Rb2CoCrS4 [C2/m] by r2SCAN+rVV10 => mean atomic volume 25.7 Å^3/atom